Simulation summary

With PBEsol on HSE06 bands with spin–orbit coupling, we obtain for tetragonal NaLiS (P4/nmm) an electron mobility at 300 K (mean over directions) of 76.19 cm²/(V s), an electron mobility at 300 K (in the basal plane) of 72.87 cm²/(V s) and an electron mobility at 300 K (along c) of 82.84 cm²/(V s).